orthorhombic Cu2Au (Cmmm)
functional: r2SCAN
majority-minus-minority spin polarisation of the current: 0.00 %
lowest Drude plasma frequency in any crystal direction: 7.54 eV
highest Drude plasma frequency along any direction: 8.19 eV
resistivity–mean free path product: 9.2 10⁻¹⁶ Ω m²
ρ0λ along the optimal transport axis: 8.4 10⁻¹⁶ Ω m²
ρλ figure of merit along the least favorable axis: 9.7 10⁻¹⁶ Ω m²

Sc4Se3S2 (C2/m)
functional: r2SCAN+rVV10
majority-minus-minority spin polarisation of the current: 0.00 %
root-mean-square Fermi speed ⟨v_F²⟩^(1/2): 4.64 10⁵ m/s
lowest Drude plasma frequency in any crystal direction: 2.92 eV
resistivity–mean free path product: 22.6 10⁻¹⁶ Ω m²
ρ0λ along the optimal transport axis: 20.9 10⁻¹⁶ Ω m²
ρλ figure of merit along the least favorable axis: 26.0 10⁻¹⁶ Ω m²

1T-rhodium ditelluride (P-3m1)
functional: r2SCAN
majority-minus-minority spin polarisation of the current: 0.00 %
lowest Drude plasma frequency in any crystal direction: 4.38 eV
highest Drude plasma frequency along any direction: 5.80 eV
resistivity–mean free path product: 12.7 10⁻¹⁶ Ω m²
ρ0λ along the optimal transport axis: 10.9 10⁻¹⁶ Ω m²
ρλ figure of merit along the least favorable axis: 18.7 10⁻¹⁶ Ω m²

tetragonal LiNiRhSb (P4/nmm)
functional: r2SCAN
majority-minus-minority spin polarisation of the current: 0.00 %
lowest Drude plasma frequency in any crystal direction: 3.00 eV
highest Drude plasma frequency along any direction: 4.76 eV
resistivity–mean free path product: 13.2 10⁻¹⁶ Ω m²
ρ0λ along the optimal transport axis: 11.6 10⁻¹⁶ Ω m²
ρλ figure of merit along the least favorable axis: 18.1 10⁻¹⁶ Ω m²

InGeF6 (R-3)
functional: r2SCAN+rVV10
majority-minus-minority spin polarisation of the current: 0.00 %
root-mean-square Fermi speed ⟨v_F²⟩^(1/2): 1.78 10⁵ m/s
lowest Drude plasma frequency in any crystal direction: 0.80 eV
resistivity–mean free path product: 154.6 10⁻¹⁶ Ω m²
ρ0λ along the optimal transport axis: 138.0 10⁻¹⁶ Ω m²
ρλ figure of merit along the least favorable axis: 164.5 10⁻¹⁶ Ω m²

tetragonal ThSn2N (P4/nmm)
functional: r2SCAN+rVV10
majority-minus-minority spin polarisation of the current: 0.00 %
root-mean-square Fermi speed ⟨v_F²⟩^(1/2): 4.69 10⁵ m/s
lowest Drude plasma frequency in any crystal direction: 1.63 eV
resistivity–mean free path product: 17.9 10⁻¹⁶ Ω m²
ρ0λ along the optimal transport axis: 12.9 10⁻¹⁶ Ω m²
ρλ figure of merit along the least favorable axis: 78.8 10⁻¹⁶ Ω m²

trigonal Hf4S7Cl (P3m1)
functional: r2SCAN+rVV10
majority-minus-minority spin polarisation of the current: 0.00 %
root-mean-square Fermi speed ⟨v_F²⟩^(1/2): 3.23 10⁵ m/s
lowest Drude plasma frequency in any crystal direction: 0.59 eV
resistivity–mean free path product: 34.2 10⁻¹⁶ Ω m²
ρ0λ along the optimal transport axis: 23.4 10⁻¹⁶ Ω m²
ρλ figure of merit along the least favorable axis: 438.8 10⁻¹⁶ Ω m²

CaTaS3 (Pnma)
functional: r2SCAN
majority-minus-minority spin polarisation of the current: 0.00 %
lowest Drude plasma frequency in any crystal direction: 0.28 eV
highest Drude plasma frequency along any direction: 3.24 eV
resistivity–mean free path product: 59.4 10⁻¹⁶ Ω m²
ρ0λ along the optimal transport axis: 21.3 10⁻¹⁶ Ω m²
root-mean-square Fermi speed ⟨v_F²⟩^(1/2): 3.97 10⁵ m/s

TaZn2 (Fd-3m)
functional: r2SCAN+rVV10
majority-minus-minority spin polarisation of the current: 0.00 %
root-mean-square Fermi speed ⟨v_F²⟩^(1/2): 5.13 10⁵ m/s
lowest Drude plasma frequency in any crystal direction: 4.17 eV
resistivity–mean free path product: 14.9 10⁻¹⁶ Ω m²
ρ0λ along the optimal transport axis: 14.9 10⁻¹⁶ Ω m²
ρλ figure of merit along the least favorable axis: 14.9 10⁻¹⁶ Ω m²

tetragonal NdBiBr (P4/nmm)
functional: r2SCAN+rVV10
majority-minus-minority spin polarisation of the current: 0.00 %
root-mean-square Fermi speed ⟨v_F²⟩^(1/2): 6.56 10⁵ m/s
lowest Drude plasma frequency in any crystal direction: 1.09 eV
resistivity–mean free path product: 22.9 10⁻¹⁶ Ω m²
ρ0λ along the optimal transport axis: 16.2 10⁻¹⁶ Ω m²
ρλ figure of merit along the least favorable axis: 139.5 10⁻¹⁶ Ω m²

Ta2GaC MAX phase (P63/mmc)
functional: r2SCAN
majority-minus-minority spin polarisation of the current: 0.00 %
lowest Drude plasma frequency in any crystal direction: 2.81 eV
highest Drude plasma frequency along any direction: 5.76 eV
resistivity–mean free path product: 13.0 10⁻¹⁶ Ω m²
ρ0λ along the optimal transport axis: 9.9 10⁻¹⁶ Ω m²
ρλ figure of merit along the least favorable axis: 34.1 10⁻¹⁶ Ω m²

ZrTa2S6 (C2/m)
functional: r2SCAN+rVV10
majority-minus-minority spin polarisation of the current: 0.00 %
root-mean-square Fermi speed ⟨v_F²⟩^(1/2): 4.79 10⁵ m/s
lowest Drude plasma frequency in any crystal direction: 1.22 eV
resistivity–mean free path product: 18.4 10⁻¹⁶ Ω m²
ρ0λ along the optimal transport axis: 11.3 10⁻¹⁶ Ω m²
ρλ figure of merit along the least favorable axis: 143.1 10⁻¹⁶ Ω m²